{"formula": "Pd₅Se₄", "sg": "P2₁/c", "case": "(100) surface, film thickness 12.9 Å", "xc": "hybrid DFT (HSE06)", "remark": "doubtful: it includes the strain energy of another functional's geometry", "surface energy per unit area [J m⁻²]": 0.85}
{"formula": "Pt2Se3Te", "sg": "Pm", "case": "sheet, 3 layers", "xc": "r²SCAN+D3(BJ)+SOC", "remark": "doubtful", "work function [eV]": 4.32}
{"formula": "KSr2InBr6", "sg": "R3", "case": "Te substituting for Br (site 1 of 2), 1 in 18", "xc": "DFT (r2SCAN)", "substitution energy [eV]": 2.43}
{"formula": "ordered Mg₂.₅Zn₀.₅Cu₂", "sg": "P4/mmm", "case": "(101) surface, film thickness 9.2 Å", "xc": "hybrid DFT (HSE06)", "work function [eV]": 3.77}
{"formula": "Zn₂PCl", "sg": "I4̄2d", "xc": "DFT (r2SCAN)", "VRH shear modulus G [GPa]": 17.57, "Young's modulus (Voigt–Reuss–Hill average) [GPa]": 47.16, "elastic constant C11 [GPa]": 59.54, "elastic constant C12 [GPa]": 44.45, "elastic constant C13 [GPa]": 40.57, "elastic constant C33 [GPa]": 80.93}
{"formula": "MnMgTeO₆", "sg": "P312", "case": "Teᵢ⁰, simulation box of 27 atoms", "xc": "r²SCAN+rVV10", "remark": "not the ground state", "total spin moment m_s of the cell [Bohr magnetons]": 7, "maximum local spin moment [Bohr magnetons]": 2.348}
{"formula": "Nb₂PtS₆", "sg": "C2/m", "xc": "rev-vdW-DF2", "density of states within about 0.2 eV of the Fermi energy [states/eV per atom]": 0.157}
{"formula": "VCuK₂S₄", "sg": "Fddd", "case": "(100) surface, film thickness 4.0 Å", "xc": "HSEsol", "total magnetic moment per atom [μB per atom]": 0.25}